Crystal, Symmetry, Theory, Result
Sr₃Au₄Ge₄, "Immm, no. 71", DFT (r2SCAN), heat of formation -0.65 eV per atom
LiZn2F5, Cmcm, r2SCAN shifted to the HSE06 gap, long-wavelength limit of the optical refractive index n_∞ 1.43; ion-clamped dielectric constant 2.05; refractive index at 589 nm 1.44; Δn(λ → ∞) 0.001; Δn at 589 nm 0.001; Abbe number (ν_d) 89
NaTlMgF₆, "P4₂nm, no. 102", DFT (r2SCAN), average net Bader charge per Na atom 0.91 e; average net Bader charge per Tl atom 1.96 e; average net Bader charge per Mg atom 1.80 e; average net Bader charge per F atom -0.78 e
Sc₂AuSi₂, "P4/mbm, no. 127", DFT (r2SCAN), number of 3d electrons per scandium atom in filled states 2.0; centre of gravity of the occupied Sc 3d states with respect to the Fermi energy -1.98 eV; number of 5d electrons per gold atom in filled states 9.5; centre of gravity of the occupied Au 5d states with respect to the Fermi energy -5.56 eV; number of 3p electrons per silicon atom in filled states 3.2; centre of gravity of the occupied Si 3p states with respect to the Fermi energy -3.57 eV
fcc RhH, -, DFT (r2SCAN), volume magnetization μ_0M 0.52 T; Fermi-level spin polarization -43 %
CrB2O6, Ibam, DFT (r2SCAN), EFG V_zz (Cr) 3.84 ×10²¹ V/m²; asymmetry parameter η of the Cr EFG tensor 0.03; modulus of the chromium nuclear quadrupole coupling e²Qq/h 13.9 MHz; frequency of the uppermost Cr NQR line 6.96 MHz; EFG V_zz (B) -1.42 ×10²¹ V/m²; asymmetry parameter η of the B EFG tensor 0.50
EuRh₂Si₂, "I4/mmm, no. 139", hybrid DFT (HSE06), calculated band-gap energy 0.00 eV
Tl₃(SeH)₄, "P-1, no. 2", r2SCAN+rVV10, first-neighbor distance r(H–Se) 1.47 Å; first-neighbor distance r(Tl–Se) 2.90 Å